First-principles data

| Formula | Space group | Functional | Result |
|---|---|---|---|
| Ag2Zn2TeO6 | C2/m | r²SCAN shifted to the HSE06 gap | refractive index for 589 nm light polarised parallel to the c-axis 2.02; refractive index along a* (λ = 589 nm) 2.04; refractive index along the b axis at 589 nm 2.04 |
| Ba8BiP4 | C2/m | r²SCAN+rVV10 | plasma energy ħω_p 0.61 eV; rms band velocity at the Fermi level 2.08 ×10⁵ m/s; resistivity–mean free path product (ρλ) 319 ×10⁻¹⁶ Ω m²; smallest intraband plasma frequency 0.45 eV; maximum plasma frequency 0.71 eV; product of resistivity and electron mean free path along the most favourable axis 214 ×10⁻¹⁶ Ω m² |
| Zr9Ni11 | I4/m | DFT-r2SCAN | number of 4d electrons per zirconium atom in filled states 3.2; mean energy of the filled zirconium 4d states measured from the Fermi level -2.54 eV; number of 3d electrons per nickel atom in filled states 8.8; mean energy of the filled nickel 3d states measured from the Fermi level -2.26 eV |
| ScIn2S4 | Imma | DFT-r2SCAN | ⟨V_Bader⟩(Sc) 10.5 Å^3; ⟨V_Bader⟩(In) 18.9 Å^3; ⟨V_Bader⟩(S) 28.8 Å^3 |